First-principles data

Compound; Space group; Method; Remark; Incompressibility [GPa]; measured
Pd1 S1 Se1; P21/c, No. 14; rev-vdW-DF2; -; 51; -
Fe; Fm-3m; PBE; doubtful; 283; Fe (cubic): bulk modulus 166.93 GPa (298 K)
Al1 B1 N2; P3m1, No. 156; LDA; -; 266; -
hcp Ti; -; EAM (force field); -; 105; bulk modulus 110 GPa (polycrystal, 99.0% Ti, annealed bar)
Co8 Ti3 W1; R3m, No. 160; SevenNet-l3i5 (machine-learned potential); -; 195; -
Nb1 Rb1 S3; Amm2, No. 38; PBEsol; -; 41; -
PdNi3In2; P-6m2; PET-OMat-S (machine-learned potential); -; 117; -
In1 Li1 S2; P3m1, No. 156; LDA; -; 42; -